Calculated properties

We ran TM on monoclinic Na₂KH₃Cl₆ (C2/m, monoclinic) (remark: doubtful: it includes the strain energy of another functional's geometry) and found that its enthalpy of mixing ΔH_mix from the R3̄m end members KHCl₂ and NaHCl₂ is 4.102 meV per atom.